Computed values

Formula & System & Functional & Remark & Adsorbate formation energy averaged over the layer, 13.8 nm⁻², with chemical potentials set by NH$_3$(g) and H$_2$(g) [eV] \\
\hline
an adlayer of NH on Sc/Si-terminated ScSi(010) (axes c < a < b) & 1.16 nm² cell & optB88-vdW//rev-vdW-DF2 & not checked against measurements; the surface itself rearranges; at best metastable in rev-vdW-DF2; may be far too high, as forms that rebuild the surface were set aside & -0.51 \\